Calculated properties

- unpassivated IrO₂(110) surface, etch step *Ir + *OH + HF(g) → *Ir-F + H2O(g) (HF turning OH into H2O; once the site has reacted with 1 HF), 1.20 nm² cell: r2SCAN+rVV10 (remark: the saddle covers only part of the step) interatomic Ir-F distance in the activated complex (bond made by the reaction) 1.99 Å, interatomic O-H distance in the activated complex (bond made by the reaction) 1.01 Å, r(F-H) at the TS, bond broken 1.71 Å, O–Ir distance at the saddle point, shorter of two bonds broken by the reaction 2.20 Å, O–Ir distance at the saddle point, longer of two bonds broken by the reaction 2.20 Å, lower bound on the magnitude of the transition-state imaginary frequency 109 cm^-1